Simulation summary

H-passivated Si(001)-(2×1) with nonrebonded SB step edges, reaction SiHCl(g) + H* → SiH2Cl* (insertion in a surface bond) at a surface Si atom at a step's edge, 4.73 nm² cell by transition-state theory on HSE06-D3(BJ)//r2SCAN+rVV10 (remark: not checked against measurements) => log10 of the rate of crossing the barrier in s⁻¹ (from the gas at 1 Torr, per free site, 1000 °C) 4.2, log10 of the rate constant of crossing the barrier in s⁻¹ (from the adsorbed state, 400 °C) 11.3, log10 of the rate constant of crossing the barrier in s⁻¹ (from the adsorbed state, 600 °C) 11.6, log10 of the rate constant of crossing the barrier in s⁻¹ (from the adsorbed state, 800 °C) 11.8, log10 of the rate constant of crossing the barrier in s⁻¹ (from the adsorbed state, 1000 °C) 11.9
α-quartz SiO2(10-10) with 7.6 vicinal silanols per nm², reaction O-H* + HfCl4 → O-HfCl3* + HCl (first ligand exchange), 1.31 nm² cell by transition-state theory on HSE06-D3(BJ)//r2SCAN+rVV10 (remark: r2SCAN+rVV10 missed its lab check on barriers; a lower path may exist) => log10 of the rate of crossing the barrier in s⁻¹ (from the gas at 1 Torr, per free site, 300 °C) 4.4, log10 of the rate of crossing the barrier in s⁻¹ (from the gas at 1 Torr, per free site, 400 °C) 4.0, log10 of the rate constant of crossing the barrier in s⁻¹ (from the adsorbed state, 100 °C) 4.1, log10 of the rate constant of crossing the barrier in s⁻¹ (from the adsorbed state, 200 °C) 6.1, log10 of the rate constant of crossing the barrier in s⁻¹ (from the adsorbed state, 300 °C) 7.4, log10 of the rate constant of crossing the barrier in s⁻¹ (from the adsorbed state, 400 °C) 8.3